Calculated properties

Task: estimate the ωB97M-V/SMD//B3LYP-D4 result for the transition state in the aqueous oxidation of the Ge-H bond of GeH(GeH3)2-H (a cluster model of germanium) by peracetic acid (3 further explicit waters, etchant at 1 mol/L, one-step oxidation; at this point: Ge-O forms, H-O forms, Ge-H breaks, O-O breaks and 2 H transfers) (remark: probably too high, as this functional overestimates saddles with a long O-O bond).
Answer: Ge-H Wiberg bond order (bond to the leaving group) 0.68, intrinsic atomic orbital charge on the central Ge 0.20 e, intrinsic atomic orbital charge on the leaving H 0.01 e and Ge-O Wiberg bond order (forming bond) 0.11

Q: What does PBEsol (partly with r2SCAN force constants) + T-matrix and Boltzmann transport give for a Bi substitutional on Ge (BiGe) in zinc-blende GeSi (F$\bar{4}$3m) (ordered structure, +1 charge state, defect concentration 1×10²⁰ cm⁻³, electron-phonon scattering neglected) (remark: the same calculation in r2SCAN missed its lab check on dopants that give free carriers; the real, disordered material conducts heat much less well)?
A: The mean phonon-defect scattering rate (0.5 THz) is 0.050 ns⁻¹, the mean phonon-defect scattering rate (1 THz) is 1.3 ns⁻¹, the mean phonon-defect scattering rate (1.5 THz) is 33 ns⁻¹, the mean phonon-defect scattering rate (2 THz) is 130 ns⁻¹, the mean phonon-defect scattering rate (3 THz) is 44 ns⁻¹ and the mean phonon-defect scattering rate (4 THz) is 46 ns⁻¹.

Q: What does hybrid DFT (HSE06) give for a pair made of an interstitial H atom and a missing Si atom (H$_\text{i}$–v$_\text{Si}$) in 4H-silicon carbide (4H, charge state 0, S = 3/2, hexagonal Si site, approximately C_3v symmetry) (remark: such values missed their lab check; a state with opposed spins is lower; not HSE06's ground state; not corrected for spin contamination)?
A: The zero-field splitting D (spin-spin part only) is 1396 MHz and the size of the zero-field splitting E (spin-spin part only) is 0.00 MHz.

Task: estimate the harmonic transition-state theory on r2SCAN+rVV10//rev-vdW-DF2 result for I atom transfer from adsorbed AlCl₂I to the Al-terminated Al₃Ta(110) surface, leaving AlCl₂* (remark: the same calculation in rev-vdW-DF2 missed its lab check on barriers).
Answer: log10 of the forward rate constant in s⁻¹ (200 °C) 7.6, log10 of the forward rate constant in s⁻¹ (300 °C) 8.5, log10 of the forward rate constant in s⁻¹ (400 °C) 9.2, log10 of the backward rate constant in s⁻¹ (300 °C, per site at unit coverages) 11.2 and log10 of the reaction probability per collision from the gas (300 °C) 0.0

Task: estimate the optB88-vdW//r2SCAN+rVV10 result for the reaction [C2H3O2]* + Ru(cymene)(chd) → [C2H3O2]Ru(cymene)* + chd (Ru(cymene)(chd) = (1,3-cyclohexadiene)(p-cymene)ruthenium) at a full inhibitor layer of acetic acid (bound by AcOH → C2H3O2* + ½ H2; 7.6 per nm²), less one molecule per cell, on bare ruthenium(0001) (1.57 nm² supercell) (remark: not checked against measurements; a spectator ligand has slipped on or left its metal; an unconfirmed saddle).
Answer: transition-state energy (relative to the separated reactants) 1.96 eV and activation barrier (from the adsorbed state) 2.69 eV

Q: What does r2SCAN+rVV10 give for a single Cu adatom at an A-type step on Cu(111) with Sn in every other edge site (remark: this method missed its lab check on barriers; the adatom is metastable, as it's lower once it enters or rearranges the surface; the added element's arrangement is assumed)?
A: The hopping barrier on the upper terrace is 0.071 eV, the hopping barrier along the step's foot is 0.264 eV, the barrier for descending the step by a hop, from its upper edge is 0.632 eV, the Ehrlich-Schwoebel barrier by a hop (descent saddle less terrace saddle) is 0.644 eV, the barrier for descending the step by exchange, from its upper edge is 0.165 eV and the Ehrlich-Schwoebel barrier by exchange (descent saddle less terrace saddle) is 0.177 eV.

Task: estimate the r2SCAN + T-matrix and Boltzmann transport result for N on As's site in zinc-blende AlAs (F-43m) (neutral) (remark: this method missed its lab check).
Answer: threshold defect concentration (lowering the lattice thermal conductivity at 300 K by 10%) 5.6e+18 cm⁻³ and threshold defect concentration (lowering the lattice thermal conductivity at 300 K by 50%) 8.6e+19 cm⁻³

Q: What does rev-vdW-DF2 give for the band of the bend of GeH bonded to three Ge (8 modes per cell) at the reacting site before the step Ge-H* + Hf(NMe2)4 → Ge-Hf(NMe2)3* + HNMe2 on dimerized Ge(100) slab (2×1 reconstruction, one terminal H per dimer atom) (cell area 1.3 nm²)?
A: The harmonic wavenumber (intensity-weighted mean) is 517 cm-1.

Q: What does DFT (r2SCAN) give for HfO$_2$, polar orthorhombic phase (Pca21) ((101)-oriented film at 0% biaxial strain, lowest unconstrained polarization-switching path found for 32 formula units) (remark: not checked against measurements)?
A: The switching barrier is 65.4 meV per formula unit.

Task: estimate the HSE06 ΔSCF on r2SCAN+rVV10 geometries result for an N atom (bonded to 2 C and Si, and to Si of the surface) of intact adsorbed SiMe2(NMe2)2 on dehydrated a-SiO$_2$ surface carrying free OH groups (1.4 per nm²) alongside strained, exposed Si atoms (areal coverage of 0.69 per square nanometer) (remark: not checked against measurements; one small patch, and a learned potential made the glass; the surface is metastable, as it has a lower form).
Answer: core-level N 1s binding-energy shift (relative to N bonded to 2 C and Si in gaseous SiMe2(NMe2)2) 2.47 eV

Task: estimate the optB88-vdW//rev-vdW-DF2 result for further O atom added to Mo(110) with an existing O coverage of 6.2 atoms nm⁻² (surface cell area 1.12 nm²) (remark: the same calculation in rev-vdW-DF2 missed its lab check on clean surfaces).
Answer: formation energy (against H2O(g) and H2(g)) -1.57 eV and change in adsorption energy from the clean surface (positive if weaker) 0.34 eV

Q: What does ωB97M-V/SMD//B3LYP-D4 give for the second transition state in the aqueous cleavage of the Ge-H bond of Ge(GeH3)2F-H (a cluster model of germanium) by F⁻ (3 further explicit waters, etchant at 1 mol/L, associative path; at this point: Ge-H breaks and H transfer)?
A: The Ge-H Wiberg bond order (bond to the leaving group) is 0.19, the intrinsic atomic orbital charge on the central Ge is 0.93 e and the intrinsic atomic orbital charge on the leaving H is -0.25 e.